With HSE06+D3, we obtain for a 2D slab of NbS2H (R3m) (1 monolayer) a height between the outermost atoms of 3.244 Å and a lattice constant a of 3.299 Å. Calculations on Zr_Hf in Ba3ScHf2O9 (P-3m1) (1/4 substitution) with hybrid DFT (HSE06) yield a density of states within about 0.4 eV of the Fermi level of 0.475 states/eV per atom. With DFT (r2SCAN), we obtain for neutral Sb_As (next to 2 Al and 2 Ga) in Ga5AlAs2Sb4 (Cm) (36-atom simulation cell) a calculated widest gap near the Fermi level of 0.272 eV and a calculated gap between filled and empty levels of 0.272 eV. With DFT (PBEsol), we obtain for Zr_Y (6-fold site) in Y8S7 (I4/mmm) (1/16 substitution) a calculated gap between filled and empty levels of 0.000 eV.